Simulation summary

r2SCAN run on Al2BaO8Si2 (P2_1/c), (102) surface plane finished: E_vac − E_VBM = 6.65 eV
HSE06 run on Sr3Ga3N5 (P-1) finished: computed Eg (direct) = 2.58 eV, computed SOC-corrected band gap = 2.58 eV, ρ = 5.35 g cm⁻³, energy above the convex hull of competing phases = -1 meV/atom [measured: density = 5.322 g/cm³ (triclinic, calculated from X-ray cell)]
r²SCAN+rVV10 run on Cd2In4Sn2AsP7 (Cm) finished: bulk elastic modulus = 68 GPa
r2SCAN run on Pt2SbSn3 (Pn-3m), (211) surface plane finished: surface formation energy = 0.54 J/m^2
r2SCAN run on F5NaNi (P2_12_12_1) finished: computed VBM–CBM gap = 1.54 eV
r²SCAN+rVV10, for the best-conducting or the mean polarisation run on Sr2LaO3 (P-3m1) finished: photon energy at which the imaginary part of the interband dielectric function reaches 1 (highest-conductivity polarization or polarization average) = 0.88 eV, energy of the lowest-lying plasmon mode for the most conducting or the mean polarization = 2.10 eV
HSE06 run on Ge3SiSn8 (P-4) finished: computed Eg (direct) = 1.06 eV
r2SCAN run on IrPtRe6 (P-6m2) finished: R(58.4 nm) from TDDFT = 42.5 %, R(30.4 nm) from TDDFT = 0.63 %, TDDFT absorption depth at 58.4 nm = 3.8 nm, TDDFT absorption depth at 30.4 nm = 25.7 nm
r²SCAN+rVV10 run on Pb2S4Si (Fddd) finished: ρ = 5.20 g cm⁻³, energy above the convex hull of competing phases = 43 meV/atom, cohesive energy (E_coh) = 4.04 eV/atom [measured: Pb2S4Si (monoclinic, P21/c): density = 5.51 g/cm³ (calculated from X-ray cell)]
r²SCAN+rVV10 run on AgAl4K2NaS8 (P2_1/c) finished: cell volume per atom = 22.5 Å³ per atom
r2SCAN run on Zn4Ta2O9 (P-3c1) finished: lattice thermal conductivity along the most conductive direction at 300 K (BTE, r2SCAN) = 3.10 W/m·K
r2SCAN run on MgO8Sb2Ti (Immm) finished: r2SCAN electronic dielectric constant = 4.43
r²SCAN+rVV10 run on Ca2NbO6Zr (P2_1/c) finished: net spin moment = 0.00 μB/atom
r²SCAN+rVV10 run on Be4CN4Si2 (I-4m2) finished: ρ = 3.02 g cm⁻³, energy above the convex hull of competing phases = 100 meV/atom, cohesive energy (E_coh) = 5.79 eV/atom
HSE06 run on Be11Si7O22N2 (P1) finished: computed VBM–CBM gap = 6.73 eV
HSE06 with spin-orbit coupling where it matters, averaged at 300 K, over all directions run on RhSeSi (Pbca) finished: HSE06 mean hole effective mass mh* = 0.50 m_0